LaPd2Sb2Zr (space group P-3m1) by MACE-MPA-0 (machine-learned potential) → c44 41.86 GPa, Poisson's ratio (Voigt–Reuss–Hill average) 0.325, longitudinal sound speed in the polycrystalline material 4.185 km s⁻¹, speed of sound (shear waves, polycrystal) 2.132 km s⁻¹, Debye temperature derived from elastic moduli 251.0 K
Mo2NiPtTi8 (space group I4/mmm), +1.5% biaxial (100) strain at constant perpendicular cell length by HSE06 → calculated band gap E_g 0.00 eV
GaNbO4 (space group F-43m) by PBEsol → Hill-averaged shear modulus G_H 16.75 GPa, Young's modulus (Voigt–Reuss–Hill average) 47.38 GPa, c11 105.7 GPa, c12 84.88 GPa, c44 23.06 GPa
Br4KPdRb (space group Pmmm), 1.5 GPa by PET-MAD-S 1.6 (machine-learned potential) → mean atomic volume 32.3 Å³/atom